Computed values

Calculations on a (110) film of GaP (about 10 Å thick, with Sb for the outermost P) with r2SCAN yield an E$_{vac}$ − E$_{CBM}$ of 4.10 eV.
Calculations on a (001)-oriented surface of tetragonal HfGeO$_{4}$ (hafnium germanate) (space group I4$_{1}$/a, tetragonal) (7.8 Å film) with HSE06@PBE yield an E$_{vac}$ − E$_{CBM}$ of 3.30 eV.
Calculations on a (010)-oriented film of HfZrO$_{4}$ (hafnium zirconate) (about 10 Å thick (on the ordered crystal's own axes)) with rSCAN yield an E$_{vac}$ − E$_{CBM}$ of 3.66 eV.
Calculations on a nanosheet of rhombohedral GeSb$_{2}$Se$_{2}$Te$_{2}$ (space group R3m, rhombohedral) (1 layer) with r2SCAN (remark: doubtful) yield an E$_{vac}$ − E$_{CBM}$ of 3.88 eV.
Calculations on a (010)-oriented surface of M'-yttrium orthotantalate (5.5 Å film) with PBEsol yield an E$_{vac}$ − E$_{CBM}$ of 2.93 eV.
With r2SCAN+D4, we obtain for a (11$\bar{2}$0)-oriented surface of trigonal GaIn$_{2}$As$_{2}$Sb (space group P3m1, trigonal) (8.6 Å film) an E$_{vac}$ − E$_{CBM}$ of 3.88 eV.
With WC, we obtain for a (001)-oriented surface of galena (lead sulphide) (space group Fm$\bar{3}$m, cubic) (12.0 Å film) an E$_{vac}$ − E$_{CBM}$ of 3.29 eV. In the lab, PbS (Fm-3m) shows an electron affinity of 4.6 eV (300 K).
With PBE+D3(BJ), we obtain for a sheet of Pd3P2S8 (space group P-3m1) (3 layers) an E$_{vac}$ − E$_{CBM}$ of 4.72 eV.
With PBEsol, we obtain for a (001)-oriented surface of monoclinic Ge$_{6}$Si (space group C2/m, monoclinic) (9.2 Å film, hydrogen-capped) an E$_{vac}$ − E$_{CBM}$ of 3.66 eV.
Calculations on a (001)-oriented surface of alpha-cristobalite silicon(IV) oxide (7.0 Å film) with HSE06@PBE yield an E$_{vac}$ − E$_{CBM}$ of 3.97 eV. Experimentally, SiO2 (amorphous) has an electron affinity of 0.9 eV (300 K, approximate).
With PBE0@PBE, we obtain for a sheet of Mo2S3Se (space group C2/m) (1 layer) (remark: doubtful) an E$_{vac}$ − E$_{CBM}$ of 3.14 eV.
With LDA, we obtain for the (11-20) surface of CdGeN2 (space group R3m) (5.0 Å film) an E$_{vac}$ − E$_{CBM}$ of 5.26 eV.